First-principles data

gas-phase reaction SnCl3(OSiMe3) → SnCl3 + OSiMe3; ωB97M-V//PBE0-D3(BJ) (remark: not checked against measurements); BDE at 298 K: 377.7 kJ mol⁻¹; Gibbs free energy change of the reaction at 298 K and 1 bar: 323 kJ mol⁻¹; Gibbs free energy change of the reaction at 500 K and 1 bar: 283 kJ mol⁻¹; Gibbs free energy change of the reaction at 700 K and 1 bar: 244 kJ mol⁻¹
a-SiO2 (4.1 OH/nm²), reaction [C6H4N3]* + HfCl4 → Cl* + [C6H4N3]HfCl3 at a full inhibitor layer of benzotriazole (bound by benzotriazole + OH* → C6H4N3* + H2O; 2.1 per nm²), less one molecule per cell,, 1.45 nm² cell; HSE06-D3(BJ)//r²SCAN+rVV10 (remark: not checked against measurements; one patch of a glass that a learned potential made; the reference layer relaxed to a lower form; the slab has a lower form); ΔE, separated reactants → adsorbed products: -0.27 eV; overall energy change of reaction from isolated reactants to isolated products: 0.75 eV
IrAl thermal ALD on Al/Ir-terminated IrAl(110) using sequential IrF6, Al(N(CH3)2)3 and H2 pulses, doses: 10 Pa for 2 s then 100 Pa for 10 s then 100 Pa for 10 s, with 5 s purges; a mean-field microkinetic model on rev-vdW-DF2 (worse than guessing on published processes) (remark: this model missed its lab check; saturation is unsure, as dense layers rebuild the surface; by-products leave only because the model's crowding weakens their binding; self-limited growth; the amount may depend on the film's assumed reach; the outcome rests on a by-product's vapour pressure, which is very unsure); net Al atom uptake per ALD cycle at 400 °C: 3.1 atoms/nm²; net Ir atom uptake per ALD cycle at 400 °C: 3.9 atoms/nm²
(0001) LaF3 surface, ligand transfer F* + SiCl4 → Cl* + SiFCl3, which hands Cl to a top La atom (originally bonded to 9 F; already with 2 Cl in place of as many F), 1.33 nm² cell; ωB97M-V//r²SCAN+rVV10 (remark: not checked against measurements; other bonds change too); ΔEr from isolated reactants to desorbed products: -0.63 eV; energy of reaction from the isolated reactants to the adsorbed products, without desorption: -1.33 eV; product desorption energy: 0.70 eV
aqueous cleavage of the Si-O bond of Si(C3H7)(OH)2-OSiH3 (a cluster model of a low-k film or a silane's monolayer) by HF, 3 further explicit waters, etchant at 1 mol/L, associative path; ωB97M-V/C-PCM//B3LYP-D4 (remark: this method missed its lab check; the change with temperature is unreliable); common logarithm of the transition-state theory (TST) rate per bond per second in 1 molar etchant at 80 °C: 0.3
gas-phase reaction Sn(OtBu)4 + HF → SnF(OtBu)3 + tBuOH; transition-state theory on PBE0-D3(BJ) (remark: not checked against measurements; the saddle lies below the separated products; the reactants first form a complex; the barrier from the reactants' complex may be much higher); log10(k′/s⁻¹), with k′ the pseudo-first-order rate constant at 100 Pa co-reactant and 200 °C: 5.1; log10(k′/s⁻¹), with k′ the pseudo-first-order rate constant at 100 Pa co-reactant and 300 °C: 4.7; log10(k′/s⁻¹), with k′ the pseudo-first-order rate constant at 100 Pa co-reactant and 400 °C: 4.4
amorphous mixed oxide of indium, gallium and zinc in the atomic proportions 2:1:2, O atom (neighbours Zn at 1.85 Å (which has 4 O), Zn at 1.90 Å (4 O), In at 2.11 Å (5 O)), defect-free, quenched sample 4, 1 eV broadening, energy scale calibrated to ZnO's measured peak; r²SCAN with a full core hole (remark: such values missed their lab check; a learned potential made the glass); E_onset (O K-edge, σ = 0.25 Mb): 531.50 eV; normalized first moment of the O K-edge XAS spectrum over 528–548 eV: 538.42 eV; oxygen K-edge absorption peak energy (1st of 3 peaks): 534.6 eV; E_peak (O K-edge XAS, 2nd of 3 peaks): 537.4 eV; O K-edge XAS peak energy E_peak (3rd of 3): 541.3 eV
amorphous Ga-Zn oxide (Ga:Zn = 5:1), O atom (bonded to 3 Ga; 2.94 Å from the defect) at interstitial H (charge -1; as H on metal; nearest metals Ga at 1.6 Å, Ga at 2.1 Å, Ga at 3.0 Å, Ga at 3.1 Å and Zn at 3.3 Å); LAK on r²SCAN geometries (remark: such values missed their lab check; a learned potential made the glass; usually not the lowest form at this charge; includes a lasting rearrangement of the glass); ¹⁷O quadrupolar coupling constant C_Q: 5.34 MHz
pristine iridium (111) substrate, Al atom (bonded to O and 2 C, and to 2 Ir of the surface) of intact adsorbed AlMe2(OiPr), coverage 0.98 per nm²; r²SCAN+rVV10 (remark: partly dissociated, with a bond stretched by over 18%); d_Al-O: 1.80 angstrom; minimum Al–C bond length: 1.95 angstrom; longest Al–C bond length: 2.32 angstrom; min. Al-Ir bond length (to surface): 2.47 angstrom; d_max(Al–Ir) to the surface: 2.61 angstrom; z − z(top heavy atom of the adsorbate-free surface): 2.1 angstrom
amorphous InGaZnO4 of low density (5.24 g/cm³), Zn atom (bonded to 4 O at 1.86 to 2.38 Å), defect-free, quenched sample 3; LAK on r²SCAN geometries (remark: such values missed their lab check; a learned potential made the glass); QCC C_Q for Zn-67: 43.1 MHz
native-oxide model for ruthenium consisting of a disordered RuO2 layer on Ru(0001) with 3.8 OH per square nanometre, reaction HfCl4 → HfCl3* + Cl* at a full inhibitor layer of (dimethylamino)trimethylsilane (bound by SiMe3(NMe2) + H* → SiC3H9* + C2H7N; 2.5 per nm²), less one molecule per cell,, 1.57 nm² cell; r²SCAN+rVV10 (remark: one patch of a glass that a learned potential made); qB(reacting Ru, TS) from Bader charge analysis: 1.18 e; qB(reacting O, TS) from Bader charge analysis: -1.06 e; qB(reacting Hf, TS) from Bader charge analysis: 2.51 e; qB(reacting Cl, TS) from Bader charge analysis: -0.49 e
Be17Hf2 (R-3m, no. 166), r2SCAN structure; DFT-PBEsol; average Fermi velocity: 6.28 ×10⁵ m/s
bond scission of adsorbed Nb(CH3)2Cl2 that gives Nb(CH3)Cl2* and CH3* on the Si-terminated (10-12) surface of NbSi2; r²SCAN+rVV10//rev-vdW-DF2 (remark: the same calculation in rev-vdW-DF2 missed its lab check; the surface itself rearranges; only an estimate, as no saddle converged); ETS − EIS, with the adsorbed reactant as initial state: 0.02 eV
Zn-Zr co-doped wurtzite Al0.75Sc0.25N with 8.33% Zn and 8.33% Zr on the cation sites, stress-free, one quasi-random Al28Sc12Zr4Zn4N48 cell; DFT (r2SCAN); static k value perpendicular to the c-axis at fixed strain: 10.12; c-axis static dielectric constant, strain-clamped: 14.33
the gas-phase dissociation Ge(SiH3)3 → Ge(SiH3)2 + SiH3; B2GP-PLYP-D3(BJ)//ωB97X-D3(BJ) (remark: not checked against measurements); energy required to break the bond at T = 0 K: 2.41 eV
W (Im-3m, no. 229), freestanding nanowire (growth direction [111], diameter 0.47 nm), 3 atoms per repeat, 300 K, current along the wire; RPBE on rescaled r²SCAN geometries (remark: not checked against measurements; functionals differ widely on its moments; a lower magnetic state may have been missed); ballistic conductance: 6.96 G₀; ballistic conductance per unit cross-sectional area: 3.04 ×10¹⁵ S/m²; ballistic conductance per unit area relative to bulk: 3.53; electrical conductivity normalized to the bulk value for the same constant relaxation time: 2.22
180° domain wall on the (11-20) plane in wurtzite Al0.167Sc0.417Ga0.417N, the armchair inversion boundary, one random arrangement of 240 sites; r²SCAN+rVV10; mean Al bond length inside a domain: 1.913 angstrom; mean Sc bond length inside a domain: 2.081 angstrom; mean Ga bond length inside a domain: 1.967 angstrom; average length of the bonds formed by Al at the domain boundary: 1.911 angstrom; average length of the bonds formed by Sc at the domain boundary: 2.082 angstrom; average length of the bonds formed by Ga at the domain boundary: 1.963 angstrom
orthorhombic Ta3N5, boron interstitial; DD-RSH-CAM; r_min(B–N), charge state q = +3: 1.47 angstrom
gaseous AsEt, name: ethylarsenic; ωB97M-V without VV10//ωB97X-D3(BJ); μ_tot: 1.15 D
ceria (CeO2), arsenic atom occupying an oxygen lattice site; DD-RSH-CAM (remark: r2SCAN misplaces the host's 4f levels; an unsure finite-size correction; this method missed its lab check); ε(5+/7+) − Ev: 2.14 eV; Ec − ε(5+/7+): 3.00 eV
HNMe2 adsorbed on hydroxylated α-Al2O3(0001), with 15.3 bridging OH per nm², coverage 0.73 per nm², intact; RPA@PBEsol//r²SCAN+rVV10 (remark: not checked against measurements); E_ads (negative for stable adsorption): -0.46 eV
bromellite (BeO), lanthanum atom occupying a beryllium lattice site; r²SCAN with HSE06 band edges (remark: a further charge may be stable; this method missed its lab check); q_min (lowest stable charge state): 0.00 e
interstitially incorporated N2 molecule in amorphous gallium-zinc oxide (Ga:Zn molar ratio of 1:1), at a site beside a void where it rests at charge 0 as an N2 molecule, with N bonded to no metal, and N bonded to no metal, Fermi level at the conduction band minimum, against N2 gas; HISS (remark: a learned potential made the glass; not checked against measurements; without dispersion; one site in one model); E^f (q = 0): 1.30 eV
polar orthorhombic (Pca21) ZrO2 with Al on 6.25% of the cation sites and compensating vacancies on 1.56% of the O sites, stress-free, one quasi-random Zr30Al2O63 cell, uniform polarization reversal with the polar and spacer layers swapping roles; r²SCAN+rVV10; volume per cation site at the transition state: 33.71 Å^3; calculated E_gap (at the transition state): 4.0 eV